DFT-PBE run on β-Si3N4, substitutional S on the N site (site 2 of 2), substitution level 1/16 finished: substitution energy E_sub = 5.4 eV
MACE-MPA-0 (machine-learned potential) run on Hg2SSe [P3m1], Al substituting for Hg (site 3 of 6), 1 in 18 finished: substitution energy E_sub = -1.8 eV